Simulation summary

compound	symmetry	case	functional	remark	result
α-cristobalite SiO2(101) with 4.9 single silanols per nm²	-	O atom (in C5H5MgO3; bonded to C and O; accepting an H bond from O; one of 2 alike) of the adsorbed product of the step O-Mg(C5H5)* + O3 → O-Mg(C5H5O3)* (earlier: MgCp2 binds at O-H and loses Cp as CpH), coverage 0.61 per nm²	PBEsol ΔSCF on r2SCAN+rVV10 geometries	its lab check passed, but had no case like this; the product may have lower forms; less sure, as electrons probably drifted into a level that the hole pulls down	O 1s binding energy (referenced to the vacuum level of the adsorbate-free surface, calibrated to one measured line) 538.31 eV; oxygen 1s core-electron binding energy shift (ΔCEBE) from the same level in the substrate 0.37 eV
Ti at the Cu(111)/Mo(110) coincidence interface	-	Γ = 1/1.11 atoms/nm², 10:8 interface supercell, twisted by 5.3°, Mo lattice strained 0.3% and -1.7%	RPBE	not checked against measurements; an idealized interface, with no sites tried inside the Mo	segregation energy at the most stable site, relative to a substitutional site in bulk Cu (negative = favorable segregation) -0.57 eV
W substituting for Zn, with H added, near the a-Al2O3/a-InGaZn4O7 interface	-	at a depth of 0.0 Å in amorphous Al2O3 from interface 1	DFT-r2SCAN	one site in one model; the passivant doesn't stay bonded at the defect; its depth differs with its charge; not checked against measurements	binding energy (positive if bound) relative to interstitial H 6.9 Å into the amorphous InGaZn4O7, Fermi level at the VBM of amorphous InGaZn4O7 -0.79 eV; binding energy versus interstitial H 6.9 Å into amorphous InGaZn4O7, positive if bound, E_F at the center of the a-InGaZn4O7 band gap -0.79 eV; binding energy versus interstitial H 6.9 Å into amorphous InGaZn4O7, positive if bound, n-type limit with E_F at the a-InGaZn4O7 CBM -0.88 eV
otherwise H-covered Si(110)	-	gain peak (mostly the Si-H stretch of SiH bonded to three Si; the lower in wavenumber of 2 such) in the infrared difference spectrum (after less before, reacting groups only, field normal to the surface, 20 cm-1 line width) of the step Ga(CH3)3(g) → Ga(CH3)2* + CH3* (at two bonded surface atoms (bare Si and bare Si)), 1.3 nm² cell	r2SCAN+rVV10	the product may have lower forms	ν̃_harm 2116 1/cm
amorphous indium gallium oxide with an atomic In:Ga ratio of 2:1	-	O atom (bonded to 3 In and 1 Ga; 3.92 Å from the defect) at interstitial H (charge -1; as a hydroxyl; nearest metals Ga at 2.5 Å, In at 2.6 Å, In at 2.7 Å, Ga at 2.8 Å and In at 3.5 Å)	DFT-r2SCAN	such values missed their lab check; a learned potential made the glass; it may ionize in a larger cell; metals trap two of the electrons, and in HSE06 such forms are almost never as stable as charge +1	¹⁷O quadrupole coupling C_Q (eQV_zz/h) -2.23 MHz; quadrupolar asymmetry parameter η_Q 0.82
monoclinic zirconia	No. 14	substitutional Cl impurity at the O site (ClO), 3-fold Zr-coordinated O site, mean distance 2.09 Å, total magnetic moment 0 μB for q = +1 and 1 μB for q = 0	DD-r2SCAN	from an extrapolated curve; such barriers missed their lab check, and real ones can be far lower	classical electron capture barrier at charge +1 from the configuration coordinate diagram 0.00 eV; ΔE_b for e⁻ capture (Marcus), initial charge state +1 0.00 eV
m-hafnium oxide	-	substitutional Pb impurity at the Hf site (PbHf), charge -1, spin 1/2, about C1 symmetry, nucleus: O with 2 Hf at 1.99 to 2.08 Å and 1 Pb at 2.18 Å, 2.18 Å from the atom with the most spin	PBEsol on HSE06 geometries	this charge is never the stable one	¹⁷O Fermi contact term -52.4 MHz; anisotropic ¹⁷O hyperfine coupling constant b (A∥ = a + 2b) -14.0 MHz; eQV_zz/h at the ¹⁷O nucleus -2.52 MHz; Voronoi atomic spin population ρ 0.091 electrons
tungsten carbide (WC)	No. 187	substitutional Zr impurity at the W site (ZrW)	RPBE on r2SCAN geometries	not checked against measurements; may not be converged with the cell's size	dissolution energy of Zr with elemental bulk Zr and W as reference states 1.03 eV